Calculated properties

[MACE-MPA-0 (machine-learned potential)] Mg2SnGeO6 in R3, at 4 GPa: volume per atom = 10.6 A^3/atom
[DFT (PBE)] LuPt2Ni2In4 in P63/mmc: E_f = -0.50 eV per atom